Simulation summary

[r2SCAN] TiB₂ (P6/mmm), Cᵢ diffusion, at the energy maximum along the (001) in-plane migration path, 2 B and 3 Ti around C: d_min(C-B) = 1.60 Å, d_min(C-Ti) = 1.87 Å, distance between the C atom and the closest Ti site of the perfect lattice = 1.62 Å, carbon hopping distance = 0.63 Å